Computed values

- Sr$_3$Mg$_2$Zn$_7$ [C2/m], (100) surface, 9.3 Å thick film: PBEsol surface energy per unit area 0.73 J/m2
- Nb$_2$O$_5$ [P$\bar{1}$], substitutional Ni on the Nb site, 1 of 8 replaced: SOGGA total spin magnetic moment of the cell 2.999 μB, largest on-site spin moment 1.061 μB
- HfNbS2Te2 [Cm]: rVV10 average volume per atom 25.5 Å^3/atom
- In2Ga2S3Se [Cm], sheet, 2 layers: LDA cleaving energy 0.19 J/m2
- Hg$_2$ZnS$_3$ [Cmc2$_1$], (100) surface, 12.1 Å thick film: HISS valence band maximum below the vacuum level 6.67 eV
- HfZr$_2$Ti$_3$Sn$_3$ [Amm2]: PBEsol enthalpy of formation -0.48 eV atom⁻¹
- MgYAu2Zn2 [P-3m1], (11-20) surface, 4.4 Å film: PBEsol calculated E$_{gap}$ 0.00 eV
- Ba$_8$Sb$_4$OH$_2$ [I4/mmm], neutral missing H atom, pure-element reservoirs, 30-atom supercell: SevenNet-0 (machine-learned potential) formation energy 0.63 eV
- CoPt3 [Pmmm], (110) surface, 8.8 Å film: HSE06 magnetic moment 0.85 Bohr magnetons per atom
- TiCrN [P4/nmm], neutral Ti-on-Cr antisite defect, 24 atoms/cell: r2SCAN max. displacement of host atoms 0.070 angstrom
- PtNiF2 [R-3m], (11-20) surface, 7.0 Å film: PBEsol+SOC (remark: doubtful: it includes the strain energy of another functional's geometry) surface energy per unit area 0.85 J/m2
- Cd$_2$Zn$_3$S$_2$Se$_3$ [Imm2], (100) surface, 4.0 Å thick film: HISS calculated E$_g$ (direct) 3.397 eV
- WAl$_3$ [Pmm2], neutral missing Al atom (site 1 of 3), 32 atoms/cell: r2SCAN average DOS within approximately ±0.4 eV of the Fermi level 0.360 states/eV per atom
- In$_4$NAs$_3$ [P$\bar{4}$m2], substitutional P on the N site, 1 of 4 replaced: r2SCAN substitution energy -1.67 eV
- SeO$_2$ [Pmc2$_1$], substitutional Au on the Se site (site 2 of 2), 1 of 8 replaced: HSE06+D3 lattice parameter along the a axis 5.076 angstrom, unit cell dimension b 4.730 angstrom, unit-cell parameter c 7.474 angstrom, average nearest-neighbor distance at the 3-coordinate dopant site 1.973 angstrom, relative change in volume per atom -0.149 %
- Zr$_3$AuC [Cmcm]: MACE-MPA-0 (machine-learned potential) average volume per atom 18.2 Å^3/atom
- Mg4IrPtSi2 [P-6m2], neutral Pt vacancy, 32-atom cell, from the pure elements: PET-OMat-S (machine-learned potential) formation energy 4.30 eV
- Hf2Ti2Cr3N7 [R3m], As substituting for N (site 6 of 7), 14.3% As: PBEsol lattice parameter along the a axis 3.052 angstrom, unit-cell parameter c 54.11 angstrom, average nearest-neighbor distance at the 6-coordinate dopant site 2.657 angstrom, relative change in volume per atom 9.129 %
- HfNbSn [I4/mmm], (001) surface, 22.7 Å film: BEEF-vdW vacuum work function 3.94 eV
- Ti$_8$Si$_2$C$_3$N$_3$ [P$\bar{3}$m1]: MACE-MPA-0 (machine-learned potential) bulk elastic modulus 212 GPa
- Fr$_4$AuBr$_3$ [Cmmm], neutral Br-on-Au antisite defect, 32 atoms/cell: PBEsol calculated width of the largest electronic gap close to E$_F$ 3.267 eV, calculated E$_{LUMO}$ − E$_{HOMO}$ 3.267 eV
- La$_6$SiGe$_2$Se$_3$ [P$\bar{1}$], substitutional Sn on the Ge site, 1 of 6 replaced: HSE06 (remark: doubtful: it includes the strain energy of another functional's geometry) substitution energy 0.50 eV
- Na2PbMnBr6 [R3], neutral Pb-on-Br antisite (site 2 of 2), 30-atom cell: vdW-DF2 total spin magnetic moment of the cell 14 μB, largest on-site spin moment 4.353 μB
- CsIO$_3$ [Pmn2$_1$], (100) surface, 13.1 Å thick film: PBEsol surface energy per unit area 0.23 J/m2
- Zn$_7$Al [Fm$\bar{3}$m], neutral missing Zn atom (next to 12 Zn), 32 atoms/cell: PBEsol average DOS within approximately ±0.4 eV of the Fermi level 0.304 states/eV per atom
- CsVCl$_6$ [F$\bar{4}$3m], (110) surface, 17.7 Å thick film: BEEF-vdW E$_{vac}$ − E$_{CBM}$ 6.48 eV
- Ni3AuO [Pm-3m]: LDA average DOS within approximately ±0.4 eV of the Fermi level 1.467 states/eV per atom
- HfTiTe$_4$ [Imma], substitutional Sc on the Hf site, 1 of 4 replaced: PBEsol average DOS within approximately ±0.4 eV of the Fermi level 0.401 states/eV per atom
- Zn$_4$SSe$_3$ [P$\bar{4}$m2], substitutional As on the Se site (site 2 of 2), 1 of 12 replaced: RS-DDH calculated width of the largest electronic gap close to E$_F$ 1.647 eV, calculated E$_{LUMO}$ − E$_{HOMO}$ 0.000 eV, largest on-site spin moment 0.293 μB
- YMn3Al3GaO12 [#148]: PBEsol+DMFT (remark: not the ground state) calculated E$_{gap}$ 3.25 eV
- AgAl$_5$Se$_8$ [P$\bar{4}$2m]: r2SCAN directionally averaged hole effective mass (harmonic mean) 0.933 mₑ, Voigt–Reuss–Hill shear modulus 19.55 GPa, isotropic Young's modulus in the Voigt–Reuss–Hill (VRH) scheme 50.23 GPa, elastic stiffness constant C$_{11}$ 65.06 GPa, elastic stiffness constant C$_{12}$ 41.46 GPa, elastic stiffness constant C$_{13}$ 25.14 GPa
- Ruddlesden-Popper Sr2TiO4 [I4/mmm], (100) surface, 5.8 Å film: MS-B86bl (remark: doubtful: it includes the strain energy of another functional's geometry) surface energy per unit area 0.99 J/m2